Simulation summary

When KNaSiF6 in P312 is calculated with DFT-r2SCAN (remark: without LO-TO splitting), the top optical phonon is 717 cm⁻¹.